compound; symmetry; case; theory; remark; lowest q = 0 optical phonon frequency ν_opt (minus sign if imaginary) [1/cm]
TiWCo4; Pmma; -; PET-OMat-S (machine-learned potential); -; -69.80
KCoSe2; C2/c; -; MACE-MPA-0 (machine-learned potential); not the ground state; 43.73
AlInCu2O4; C2/m, No. 12; +1% equibiaxial strain in (001); SevenNet-0 (machine-learned potential); -; 100.5
Sc2LuYO6; P-6m2, No. 187; -; SevenNet-0 (machine-learned potential); -; 45.73